DFT results

DFT (r2SCAN) gives C substitution for Si at the Si-terminated CoSi2(111) ∥ bcc Ta(110) CSL interface (substituting on the most compressed Si site, one solute atom per 1.22 nm², matched at 5:8 surface cells, rotated by 24.7°, Ta strained by 0.5% and -1.5%) (remark: not checked against measurements; an idealized interface, with no sites tried inside the Ta) a segregation energy from substitutional solution in the CoSi2 bulk (negative when the solute is bound) of -0.51 eV.